migration of Mg atoms along the symmetric Σ7 [-111] tilt grain boundary on the (321) plane in fcc Al by RPBE (remark: the same calculation in r2SCAN missed its lab check) => segregation energy from its most stable site in bulk Al (negative if bound) -0.33 eV